1. tin dioxide (I-42d): Kwant, on bands from HSE06 with spin-orbit coupling (remark: or more) tunnelling resistance at zero bias 5 log₁₀ of Ω cm²
2. SrGa4O7 (C2/c): Kwant, on bands from HSE06 with spin-orbit coupling (remark: or more) tunnelling resistance at zero bias 5 log₁₀ of Ω cm²
3. actinium nitride (P6₃mc): Kwant, on bands from HSE06 with spin-orbit coupling (remark: or more, for an indirect gap, without phonons) tunnelling resistance at zero bias 5 log₁₀ of Ω cm²
4. BiSb₃S₆ (P2₁/m): Kwant, on bands from HSE06 with spin-orbit coupling (remark: or more, for an indirect gap, without phonons) tunnelling resistance at zero bias 5 log₁₀ of Ω cm²
5. inverse spinel magnesium gallate (Imma): Kwant, on bands from HSE06 with spin-orbit coupling (remark: or more) tunnelling resistance at zero bias 5 log₁₀ of Ω cm²
6. Ca2Cu3SbO6 (R-3c): Kwant, on bands from HSE06 with spin-orbit coupling (remark: or more) tunnelling resistance at zero bias 5 log₁₀ of Ω cm²